Simulation summary

We ran DFT (r2SCAN) on MgZn2-type Os₂Zr ((0001)-plane biaxial strain: -1.2%) and found that its near-Fermi-level density of states (DOS, window half-width ≈ 0.4 eV) is 0.815 states/eV per atom, its strain energy is 7.520 meV atom⁻¹ and its half-trace of the in-plane stress tensor (compression negative) is -6.022 GPa.
When ordered ReS₁.₂₅Te₀.₇₅ (Pm, no. 6) is calculated with PBE+D3(BJ), the near-Fermi-level density of states (DOS, window half-width ≈ 0.4 eV) is 0.329 states/eV per atom.
When Ni₆Fe₃GeSi₂ (P3̄m1, no. 164) is calculated with DFT (PBE), the near-Fermi-level density of states (DOS, window half-width ≈ 0.4 eV) is 0.827 states/eV per atom, the near-EF spin polarization is -44.97 % and the largest local magnetic moment (spin contribution) is 2.869 Bohr magnetons.
When KIr4O8 (I4/m) is calculated with DFT (PBEsol) (remark: doubtful), the near-Fermi-level density of states (DOS, window half-width ≈ 0.4 eV) is 0.536 states/eV per atom.
When ordered Cu₄Zn₀.₅Cd₀.₅O₅ (R3̄m, no. 166) is calculated with DFT (PBE), the near-Fermi-level density of states (DOS, window half-width ≈ 0.4 eV) is 0.706 states/eV per atom.
When SbNb₂AsO₁₀ (Pm, no. 6) ((001)-plane biaxial strain: +1.2%) is calculated with BLYP, the near-Fermi-level density of states (DOS, window half-width ≈ 0.4 eV) is 0.099 states/eV per atom.
When Si₈C₇Ge (P3m1, no. 156) (under 1 GPa) is calculated with DFT (LDA), the near-Fermi-level density of states (DOS, window half-width ≈ 0.4 eV) is 0.109 states/eV per atom.
When VTiO₄ (P2₁/c, no. 14) is calculated with DFT (PBE), the near-Fermi-level density of states (DOS, window half-width ≈ 0.4 eV) is 0.424 states/eV per atom, the near-EF spin polarization is 90.26 % and the largest local magnetic moment (spin contribution) is 0.942 Bohr magnetons.